DFT results

## trigonal RbHgScF6 (#149)
r²SCAN shifted to the HSE06 gap results
lowest photon energy with direct absorption coefficient α_dir ≥ 1 μm⁻¹: 5.81 eV
computed E_onset − E_g: 0.40 eV
lowest photon energy with direct absorption coefficient α_dir ≥ 10 μm⁻¹: 6.84 eV
α at 589 nm (direct transitions only): 0.00 per μm
theoretical maximum power conversion efficiency of a 0.5 μm thick solar cell from direct absorption: 0.0 %

## orthorhombic MnGaF5 (#71)
r²SCAN+U shifted to the HSE06 gap results
lowest photon energy with direct absorption coefficient α_dir ≥ 1 μm⁻¹: 6.09 eV
computed E_onset − E_g: 1.19 eV
lowest photon energy with direct absorption coefficient α_dir ≥ 10 μm⁻¹: 8.21 eV
α at 589 nm (direct transitions only): 0.00 per μm
theoretical maximum power conversion efficiency of a 0.5 μm thick solar cell from direct absorption: 0.0 %